Compound	Symmetry	Method	Result
Cd2Yb3Li	P-3m1, #164	r2SCAN meta-GGA	real permittivity ε′ at 633 nm -7.5; absorptive part ε2 of the complex permittivity for 633 nm light 8.1
Pd7GeSb2	I4/mmm, #139	r2SCAN meta-GGA	average Bader volume of Pd 17.3 Å3; average Bader volume of Ge 13.9 Å3; average Bader volume of Sb 19.5 Å3